DFT results

We ran RPBE ΔSCF on r2SCAN+rVV10 geometries on a C atom (bonded to H and 2 C, and to Ru of the surface; C-C 1.44 Å, C-surface Ru 2.17 Å; one of 2 alike) of intact adsorbed PhSH on uncovered (0001) face of ruthenium (adsorbate coverage of 0.99 per nm²) (remark: its lab check passed, but had no case like this; at best metastable, as a reacted form is lower) and found that its core-level C 1s binding energy (from the Fermi level, calibrated to one measured line) is 284.28 eV. When gaseous Ir(CO) (name: carbonyliridium) is calculated with binary-encounter-Bethe (BEB) theory on Hartree-Fock orbitals with an ωB97M-V threshold (remark: not checked against measurements; Hartree-Fock's electronic state may differ from DFT's), the peak total electron-impact ionization cross section is 8.94 Å² and the electron energy at the peak of the ionization cross section is 78 eV. When In at the Σ11 (332)[1-10] STGB in bcc Mo (on a Mo site at a distance of 3.8 Å from the grain boundary plane, 1 solute atom per 0.93 nm² of boundary) is calculated with r2SCAN meta-GGA (remark: this method missed its lab check), the segregation energy from a substitutional site in bulk Mo (negative if bound) is -0.21 eV. We ran DD-r2SCAN + one-dimensional multiphonon theory with HSE06 coupling on a Sb atom occupying a N lattice site in GaN (spin state with total moment 1 μB for defect charge +1 and 0 μB for defect charge 0) (remark: from an extrapolated curve; such values missed their lab check badly, and real capture can be far faster) and found that its direct multiphonon capture cross-section at 300 K (hole capture at charge 0) is 8.1e-17 cm². When a surface Ir atom (bonded to 9 Ir, and to C of the adsorbate; 1.1 Å below the adsorbate-free surface's top heavy atom) beside intact adsorbed Ru(EtCp)2 on Ir(111), with a quarter layer of O in fcc hollows (2×2) (coverage 0.98 per nm²) is calculated with RPBE ΔSCF on r2SCAN+rVV10 geometries (remark: its lab check passed, but had no case like this; partly dissociated, with a bond stretched by over 18%), the core-level Ir 4f7/2 binding energy (from the Fermi level, calibrated to one measured line) is 60.49 eV and the core-level Ir 4f7/2 binding-energy shift (relative to the substrate's own line) is -0.32 eV. We ran harmonic transition-state theory on RPBE//rev-vdW-DF2 on the elementary step CHCHC* + * → CHC* + CH* on Si-terminated Mo3Si(110) and found that its log10 of the forward rate constant in s⁻¹ (200 °C) is -4.1, its log10 of the forward rate constant in s⁻¹ (300 °C) is -1.0, its log10 of the forward rate constant in s⁻¹ (400 °C) is 1.2 and its log10 of the backward rate constant in s⁻¹ (300 °C, per site at unit coverages) is 7.2. When an N atom (bonded to 3 H, and to Al of the surface) of intact adsorbed NH3 on bare Al(111) (coverage 0.91 per nm²) is calculated with RPBE ΔSCF on r2SCAN+rVV10 geometries (remark: its lab check passed, but had no case like this), the core-level N 1s binding energy (from the Fermi level, calibrated to one measured line) is 400.71 eV. We ran detailed balance with unit sticking on optB88-vdW//rev-vdW-DF2 on atomic F on the mixed Al/Ir-terminated IrAl(110) surface (remark: the same calculation in rev-vdW-DF2 missed its lab check on binding energies) and found that its log10 of the desorption rate constant in s⁻¹ (200 °C) is -34.2, its log10 of the desorption rate constant in s⁻¹ (300 °C) is -25.8 and its log10 of the desorption rate constant in s⁻¹ (400 °C) is -19.9. We ran PBEsol + defect scattering theory on a Hf atom occupying a Si lattice site in MoSi2 (I4/mmm, #139) (remark: not checked against measurements; only the initial slope, as a whole at.% may add far less) and found that its residual resistivity in the dilute limit (averaged over directions) is 18.3 μΩ cm per at.%. We ran transition-state theory on rev-vdW-DF2//r2SCAN+rVV10 (no better than guessing on published processes) on the initial uptake of MoCl5 after the inhibitor (dimethylamino)trimethylsilane (100 Pa; a full layer wherever it stays) on bare Mo(110) versus bare amorphous HfO2 (precursor pressure of 10 Pa) (remark: this method missed its lab check on sticking probabilities; first steps on ideal surfaces, not a film's selectivity; one patch of a glass that a learned potential made; this approach missed its lab check on selectivity; uptake on Mo(110) may be too high; uptake on bare HfO2 may be too high) and found that its log10 of the uptake rate on Mo(110) over that on bare HfO2 (250 °C) is 0.0, its log10 of the uptake rate on Mo(110) over that on bare HfO2 (400 °C) is 0.0 and its log10 of the uptake rate on Mo(110) over that on bare HfO2 (550 °C) is 0.0. We ran ωB97M(2)//PBE0-D3(BJ) on the gas-phase reaction Ca(triaz)2 → Ca(triaz) + triaz (triaz: 1,3-diisopropyltriazenido) (remark: not checked against measurements) and found that its bond dissociation enthalpy at 298 K is 418.8 kJ/mol. We ran r2SCAN+rVV10 on W6 on F-terminated α-Al2O3(0001) (bridging F density 15.3 nm⁻²) (remark: this method missed its lab check; reactions weren't searched for, so a lower one may exist) and found that its energy of a form that breaks surface bonds, relative to the lowest intact form is -0.93 eV. We ran HSE06 ΔSCF on r2SCAN geometries on P on Ge's site next to interstitial O in zinc-blende SiGe (F-43m) (an ordered alloy, charge +1, atom: Si with 1 O at 1.60 Å, 1 P at 2.32 Å and 2 Ge at 2.39 Å, 1.6 Å from the defect) (remark: such values missed their lab check; one k-point can split like atoms by about 0.3 eV; the frozen core may make Si's shifts 10 to 20% too large) and found that its core-level Si 2p binding-energy shift (relative to the perfect crystal) is 1.20 eV. We ran r2SCAN+rVV10 on zinc blende AlN doped with 25% La on the cation sites (zero pressure, one Al36La12N48 SQS) (remark: not checked against measurements) and found that its energy relative to the wurtzite phase is -101.0 meV per formula unit. We ran B2GP-PLYP-D3(BJ)//ωB97X-D3(BJ) on the electron-induced gas-phase heterolytic cleavage of AlCl2(OSiH3) to AlCl2⁻ and SiH3O⁺ with rearrangement of the cation (remark: not checked against measurements) and found that its thermochemical threshold energy at 0 K is 9.61 eV. When sphalerite-structure GaN:(Ca,Ta) with 8.33 at.% Ca and 4.17 at.% Ta relative to all cations (zero pressure, one Ga42Ca4Ta2N48 SQS) is calculated with HSE06 on r2SCAN+rVV10 geometries (remark: this method missed its lab check), the computed band gap (counting any defect levels) is 2.26 eV.